First-principles data

LAK on r2SCAN geometries gives a Ga atom (neighbours O at 1.88, 1.92, 1.93 and 1.96 Å; nearest metal Ga at 2.87 Å; 1.7 Å from the defect) at an O vacancy (charge +1; the missing O was bonded to 2 Ga and 1 Zn; nearest metals Ga at 1.7 Å, Ga at 1.7 Å, Zn at 2.6 Å, Ga at 3.3 Å and Zn at 3.5 Å) in amorphous indium gallium zinc oxide with an atomic ratio of In:Ga:Zn = 1:3:2 (remark: not checked against measurements; a learned potential made the glass; the isotropic part lacks core polarization; this form is never the stable one in HSE06) a ⁶⁹Ga isotropic hyperfine coupling constant of 299 MHz, a gallium-69 principal hyperfine value of least magnitude of 276 MHz, a principal value of A(⁶⁹Ga) with the second-largest magnitude of 280 MHz and a gallium-69 principal hyperfine parameter A of largest magnitude of 340 MHz.

r2SCAN meta-GGA predicts that a Ga atom (neighbours O at 1.82, 1.82 and 1.88 Å; nearest metal In at 3.14 Å; 1.74 Å from the defect) with the most spin in its sphere at an O vacancy (charge +1; the missing O was bonded to 2 In and 1 Ga; nearest metals Ga at 1.7 Å, In at 2.3 Å, In at 2.3 Å, Ga at 3.3 Å and Zn at 3.3 Å) in low-density a-InGaZnO4 model with ρ = 4.75 g·cm⁻³ (remark: not checked against measurements; a learned potential made the glass; this method's Ga and In couplings were 30 to 70% too small in two measured radicals; the isotropic part lacks core polarization; this form is never the stable one in HSE06) has a ⁶⁹Ga isotropic hyperfine coupling constant of 1967 MHz, a gallium-69 principal hyperfine value of least magnitude of 1912 MHz, a principal value of A(⁶⁹Ga) with the second-largest magnitude of 1914 MHz and a gallium-69 principal hyperfine parameter A of largest magnitude of 2076 MHz.